Simulation summary

Q: What does r2SCAN+D3(BJ) give for ordered TiSnS₂.₅Se₁.₅ (space group Pm) (under uniaxial strain of -2.4% in the [100] direction)?
A: The lattice parameter along the a axis is 6.207 Å, the b-axis length is 3.605 Å, the cell length c is 11.96 Å, the density ρ is 4.534 g/cm3, the ⟨dNN⟩ is 2.497 Å and the min. Sn–1NN distance is 2.539 Å.